DFT results

ordered K₀.₂Na₀.₈Cl (space group No. 71) was studied in PET-OMAD-S+D3(BJ) (machine-learned potential), where its E_form equals -1.96 eV atom⁻¹. Ti₂W₃Ni (space group No. 5) (at 8 GPa) was studied in EAM (force field) (remark: doubtful: it relaxed to a cell whose proportions differ from the given one's by over 8%), where its cell volume per atom equals 15.3 Å3/atom. Ni₅In₃ (space group No. 65) was studied in r2SCAN, where its E_form equals -0.06 eV atom⁻¹. Sc₃RuIr₂Al₃ (space group No. 189) (-2.4% uniaxial deformation along [0001]) was studied in vdW-DF3-opt1, where its cell volume per atom equals 16.3 Å3/atom. Within vdW-DF3-opt2, Mg2GaAl3O8 (space group R3m) is found to have a calculated Eg (direct) of 3.563 eV. Sc₅OsPd₄ (space group No. 123) was studied in PBEsol, where its electronic DOS in a window of about ±0.2 eV centered on the Fermi energy equals 0.520 states/eV per atom, its polycrystalline shear modulus in the Voigt-Reuss-Hill approximation equals 52.71 GPa, its Hill Young's modulus EH equals 139.8 GPa, its C11 equals 206.2 GPa, its C12 equals 96.93 GPa and its C13 equals 101.9 GPa. Hf₃S₄Te₂ (space group No. 164) was studied in LDA, where its electronic DOS in a window of about ±0.2 eV centered on the Fermi energy equals 0.253 states/eV per atom. Within r2SCAN0, BeAg₂SnS₄ (space group No. 121) is found to have a cell volume per atom of 21.0 Å3/atom. Within PBEsol, TiNb₂TaC₄ (space group No. 10) is found to have an electronic DOS in a window of about ±0.2 eV centered on the Fermi energy of 0.332 states/eV per atom. PtNi₃Al₄ (space group No. 229) was studied in EAM (force field), where its cell volume per atom equals 13.4 Å3/atom. Rb₃CrO₈ (space group No. 121) was studied in PBEsol, where its E_form equals -1.24 eV atom⁻¹. Within r2SCAN, Ba₂Au₂Zn (space group No. 12) is found to have an electronic DOS in a window of about ±0.2 eV centered on the Fermi energy of 0.656 states/eV per atom. Ti2RuNiBi2 (space group I-42d) was studied in PBEsol, where its direction-averaged hole mass mh (harmonic mean) equals 0.717 m₀. Within HSE06, Co₆NiTa₂Si₂ (space group No. 156) is found to have a calculated energy band gap of 0.00 eV. Within PET-OMat-S (machine-learned potential), Cd₃SbI₃ (space group No. 6) is found to have an E_form of -0.51 eV atom⁻¹. Within PET-MAD-S 1.6 (machine-learned potential), Zn₇S₅SeTe (space group No. 160) is found to have a bulk modulus K of 68 GPa.